DFT results

* ordered WSe1.5Te0.5 (P3m1): HSE06@PBE computed direct band gap 1.696 eV
* wurtzite ZnS (P63mc), -1.5% uniaxial strain along [1-100]: HSE06@PBE computed direct band gap 3.178 eV [experiment: unstrained ZnS (2H, P63mc): band gap = 3.91 eV (2 K, gap at Gamma)]